Simulation summary

Q: What does r2SCAN+rVV10//rev-vdW-DF2 give for iPr-dad adsorbed on Al-terminated NiAl(100) (iPr-dad: 1,4-diisopropyl-1,4-diazabutadiene) (remark: the same calculation in rev-vdW-DF2 missed its lab check on binding energies)?
A: The ΔG$_{ads}$ (harmonic approximation, 200 °C, 10 Pa) is -2.94 eV, the ΔG$_{ads}$ (harmonic approximation, 300 °C, 10 Pa) is -2.62 eV and the ΔG$_{ads}$ (harmonic approximation, 400 °C, 10 Pa) is -2.30 eV.

Q: What does r2SCAN-D4//ωB97X-D3(BJ) give for the Sc(NH$_2$)$_2$Cl···NH$_3$ precursor complex on the gas-phase protolysis pathway to Sc(NH$_2$)$_3$ + HCl (calculated as a singlet) (remark: not checked against measurements)?
A: The H − H(separated reactants) at 298 K is -114.8 kJ mol⁻¹.

Task: estimate the rev-vdW-DF2 result for the reaction N2H4* → NH2NH* + H* on Ru(0001) precovered with 2.0 tmm per nm² (1.02 nm² cell, tmm: trimethylenemethane) (remark: not checked against measurements).
Answer: reaction energy for separately adsorbed reactants and products -0.91 eV

Task: estimate the ωB97M-V/SMD//B3LYP-D4 result for the reaction of the OH⁻ anion with TaO(OH)$_2$–OTaO(OH)$_2$ (model compound for Ta$_2$O$_5$) that cleaves the Ta–O linkage in water (no further explicit waters, etchant at 1 mol/L, hydrolysis) (remark: this method missed its lab check; includes the metal's uptake of water; the metal may hold too few waters; with so few waters the separated reactants lie too high, so the etchant seems too reactive; forms with a further bridge, which can be much lower, were left out).
Answer: ΔG$_{RC}$ relative to isolated reactants (T = 25 °C) -124.5 kJ mol⁻¹ and Gibbs free energy of the product complex relative to the separated reactants at 25 °C -56.0 kJ mol⁻¹